## monoclinic Ga$_{4}$In$_{3}$TlC$_{6}$ (Pm, monoclinic)
GGA-PBEsol results
remark: doubtful: the cell and its end members may not have kept one structure
mixing energy relative to In$_{3}$Ga$_{5}$C$_{6}$ and Tl$_{5}$In$_{3}$C$_{6}$ in the Pm structure: 20.90 meV/atom

## Tl3In3Ga2C6 (Pm)
GGA-PBEsol results
remark: doubtful: the cell and its end members may not have kept one structure
mixing energy relative to In$_{3}$Ga$_{5}$C$_{6}$ and Tl$_{5}$In$_{3}$C$_{6}$ in the Pm structure: 39.77 meV/atom